Calculated properties

Crystal	Case	Method	Remark	Highest harmonic vibrational frequency of H [cm⁻¹]	H Bader charge [e]
interstitial H in amorphous In-Ga-Sn oxide (In:Ga:Sn = 1:1:1)	charge -1, with H bonded to Sn at 1.75 Å, In at 2.41 Å, and 2.35 Å from the nearest O	DFT-r2SCAN	a learned potential made the glass; this method's wavenumbers just missed their lab check	1733	-0.37
H interstitial in amorphous Al-Sn-Zn-O (Al:Sn:Zn = 1:2:4)	charge -1, with H bonded to Sn at 1.76 Å, and 2.60 Å from the nearest O	DFT-r2SCAN	a learned potential made the glass; this method's wavenumbers just missed their lab check	1719	-0.41
a-In-Si-O (In:Si = 5:1) containing an H_i defect	charge -1, with H bonded to In at 1.73 Å, In at 2.06 Å, and 2.44 Å from the nearest O	DFT-r2SCAN	a learned potential made the glass; this method's wavenumbers just missed their lab check	1856	-0.41
interstitial H in amorphous In-Sn oxide (In:Sn = 5:1)	charge -1, with H bonded to Sn at 1.78 Å, In at 2.19 Å, and 2.47 Å from the nearest O	DFT-r2SCAN	a learned potential made the glass; this method's wavenumbers just missed their lab check	1603	-0.38
one H atom captured in an O vacancy in a-InWZnO_x (In:W:Zn = 3:1:2)	charge -1, with H bonded to Zn at 1.66 Å, In at 1.82 Å, and 2.39 Å from the nearest O	DFT-r2SCAN	a learned potential made the glass; this method's wavenumbers just missed their lab check	1800	-0.42